crystal  space group  case  functional  remark  result
triclinic C6H4S4  P-1  -  CHGNet 0.3.0+D3(BJ) (machine-learned potential)  without LO-TO splitting  maximum zone-center phonon frequency (no LO-TO splitting) 3204 cm^-1
hexagonal LaNiAl  P-62m  (0001) biaxial strain, ε = +1.6%  DFT (PBEsol)  -  volume per atom 20 A^3/atom